{"compound": "HfSnO4", "space_group": "C2/c", "method": "DFT (r2SCAN)", "shortest O nearest-neighbour distance [angstrom]": 1.991, "d_max from O to its first coordination shell [angstrom]": 2.216}
{"compound": "zinc nickel oxide Zn₅NiO₆", "space_group": "C2/m, #12", "method": "hybrid DFT (HSE06)", "shortest O nearest-neighbour distance [angstrom]": 2.105, "d_max from O to its first coordination shell [angstrom]": 2.155}